Computed values

Formula; Space group; Case; Functional; Remark; Result
MoTlO4; No. 65; -; DFT (PBEsol); -; magnetic moment 0.14 μ_B/atom
ScVCu4Ga2; P4/mmm; -; MACE-MPA-0 (machine-learned potential); not the ground state; "elastic stiffness coefficient c44 69.21 GPa; Poisson's ratio (Hill) 0.348; longitudinal sound speed in the polycrystalline material 4.577 km s⁻¹; speed of sound (shear waves, polycrystal) 2.207 km s⁻¹; Debye temperature from elastic constants 305.6 K"
Pd9NiSb2; No. 123; -; DFT (PBEsol); -; "D_calc 11.54 g/cm^3; mean distance to the closest neighbouring atom 2.731 Å; cell length a 3.945 Å; c 11.65 Å; avg. NN distance at the Sb site (12 neighbors) 2.803 Å"
CrCoPt2; No. 123; +3% (001) biaxial strain; HSE12s; doubtful: it relaxed to a cell whose proportions differ from the given one's by over 8%; calculated E_gap 0.00 eV